r2SCAN+rVV10 run on amorphous Si95Al5 oxynitride with 50% N (remark: a learned potential made the glass) finished: Cahill-Pohl minimum thermal conductivity at room temperature = 1.4 W m⁻¹ K⁻¹, Cahill-Pohl minimum thermal conductivity at high temperature = 1.9 W m⁻¹ K⁻¹, longitudinal speed of sound = 8.38 km s⁻¹, transverse elastic wave velocity = 4.91 km s⁻¹
r2SCAN+rVV10 run on amorphous Si32Ge13Te55 (remark: a learned potential made the glass; its conductivities tend to be high) finished: Cahill-Pohl minimum thermal conductivity at room temperature = 0.30 W m⁻¹ K⁻¹, Cahill-Pohl minimum thermal conductivity at high temperature = 0.31 W m⁻¹ K⁻¹, longitudinal speed of sound = 2.66 km s⁻¹, transverse elastic wave velocity = 1.50 km s⁻¹
r2SCAN+rVV10 run on amorphous Y41Si22Lu21Hf16 oxide (remark: a learned potential made the glass) finished: Cahill-Pohl minimum thermal conductivity at room temperature = 0.89 W m⁻¹ K⁻¹, Cahill-Pohl minimum thermal conductivity at high temperature = 0.99 W m⁻¹ K⁻¹, longitudinal speed of sound = 4.93 km s⁻¹, transverse elastic wave velocity = 2.60 km s⁻¹
r2SCAN+rVV10 run on amorphous Zr0.5Bi0.4Ti0.1O1.8 (remark: a learned potential made the glass) finished: Cahill-Pohl minimum thermal conductivity at room temperature = 0.78 W m⁻¹ K⁻¹, Cahill-Pohl minimum thermal conductivity at high temperature = 0.85 W m⁻¹ K⁻¹, longitudinal speed of sound = 4.31 km s⁻¹, transverse elastic wave velocity = 2.28 km s⁻¹
r2SCAN+rVV10 run on amorphous silicon-tellurium-sulfur (25 at.% Si, 50 at.% Te and 25 at.% S) (remark: a learned potential made the glass; its conductivities tend to be high) finished: Cahill-Pohl minimum thermal conductivity at room temperature = 0.24 W m⁻¹ K⁻¹, Cahill-Pohl minimum thermal conductivity at high temperature = 0.25 W m⁻¹ K⁻¹, longitudinal speed of sound = 2.21 km s⁻¹, transverse elastic wave velocity = 1.20 km s⁻¹
r2SCAN+rVV10 run on amorphous La0.4Zr0.31Ti0.29O1.8 (remark: a learned potential made the glass) finished: Cahill-Pohl minimum thermal conductivity at room temperature = 0.91 W m⁻¹ K⁻¹, Cahill-Pohl minimum thermal conductivity at high temperature = 1.0 W m⁻¹ K⁻¹, longitudinal speed of sound = 5.19 km s⁻¹, transverse elastic wave velocity = 2.62 km s⁻¹
r2SCAN+rVV10 run on amorphous Hf55Si34Al11 oxynitride with 50% N (remark: a learned potential made the glass) finished: Cahill-Pohl minimum thermal conductivity at room temperature = 1.1 W m⁻¹ K⁻¹, Cahill-Pohl minimum thermal conductivity at high temperature = 1.2 W m⁻¹ K⁻¹, longitudinal speed of sound = 5.59 km s⁻¹, transverse elastic wave velocity = 2.99 km s⁻¹
r2SCAN+rVV10 run on amorphous Se0.72Sb0.19As0.09 (remark: a learned potential made the glass; its conductivities tend to be high) finished: Cahill-Pohl minimum thermal conductivity at room temperature = 0.26 W m⁻¹ K⁻¹, Cahill-Pohl minimum thermal conductivity at high temperature = 0.26 W m⁻¹ K⁻¹, longitudinal speed of sound = 2.19 km s⁻¹, transverse elastic wave velocity = 1.18 km s⁻¹
r2SCAN+rVV10 run on amorphous SiH (atomic ratio Si:H = 66:34, 2.067 g/cm3) (remark: a learned potential made the glass) finished: Cahill-Pohl minimum thermal conductivity at room temperature = 1.1 W m⁻¹ K⁻¹, Cahill-Pohl minimum thermal conductivity at high temperature = 1.3 W m⁻¹ K⁻¹, longitudinal speed of sound = 6.77 km s⁻¹, transverse elastic wave velocity = 3.86 km s⁻¹
r2SCAN+rVV10 run on amorphous Ti0.68La0.32O1.84 (remark: a learned potential made the glass) finished: Cahill-Pohl minimum thermal conductivity at room temperature = 1.0 W m⁻¹ K⁻¹, Cahill-Pohl minimum thermal conductivity at high temperature = 1.2 W m⁻¹ K⁻¹, longitudinal speed of sound = 5.74 km s⁻¹, transverse elastic wave velocity = 2.86 km s⁻¹
r2SCAN+rVV10 run on amorphous Se0.41S0.33As0.26 (remark: a learned potential made the glass; its conductivities tend to be high) finished: Cahill-Pohl minimum thermal conductivity at room temperature = 0.28 W m⁻¹ K⁻¹, Cahill-Pohl minimum thermal conductivity at high temperature = 0.28 W m⁻¹ K⁻¹, longitudinal speed of sound = 2.27 km s⁻¹, transverse elastic wave velocity = 1.22 km s⁻¹
r2SCAN+rVV10 run on amorphous Lu0.5Ta0.5O2 (remark: a learned potential made the glass) finished: Cahill-Pohl minimum thermal conductivity at room temperature = 0.80 W m⁻¹ K⁻¹, Cahill-Pohl minimum thermal conductivity at high temperature = 0.86 W m⁻¹ K⁻¹, longitudinal speed of sound = 4.32 km s⁻¹, transverse elastic wave velocity = 2.25 km s⁻¹
r2SCAN+rVV10 run on amorphous La0.6Ti0.25Zr0.1Si0.05O1.7 (remark: a learned potential made the glass) finished: Cahill-Pohl minimum thermal conductivity at room temperature = 0.82 W m⁻¹ K⁻¹, Cahill-Pohl minimum thermal conductivity at high temperature = 0.91 W m⁻¹ K⁻¹, longitudinal speed of sound = 4.93 km s⁻¹, transverse elastic wave velocity = 2.42 km s⁻¹
r2SCAN+rVV10 run on amorphous Zr0.58Al0.37Ti0.05O1.81 (remark: a learned potential made the glass) finished: Cahill-Pohl minimum thermal conductivity at room temperature = 1.2 W m⁻¹ K⁻¹, Cahill-Pohl minimum thermal conductivity at high temperature = 1.4 W m⁻¹ K⁻¹, longitudinal speed of sound = 6.36 km s⁻¹, transverse elastic wave velocity = 3.36 km s⁻¹
r2SCAN+rVV10 run on amorphous S0.5Te0.42Ge0.08 (remark: a learned potential made the glass; its conductivities tend to be high) finished: Cahill-Pohl minimum thermal conductivity at room temperature = 0.27 W m⁻¹ K⁻¹, Cahill-Pohl minimum thermal conductivity at high temperature = 0.27 W m⁻¹ K⁻¹, longitudinal speed of sound = 2.30 km s⁻¹, transverse elastic wave velocity = 1.23 km s⁻¹
r2SCAN+rVV10 run on amorphous Ta0.82Al0.18Ox (remark: a learned potential made the glass) finished: Cahill-Pohl minimum thermal conductivity at room temperature = 0.78 W m⁻¹ K⁻¹, Cahill-Pohl minimum thermal conductivity at high temperature = 0.84 W m⁻¹ K⁻¹, longitudinal speed of sound = 4.05 km s⁻¹, transverse elastic wave velocity = 2.27 km s⁻¹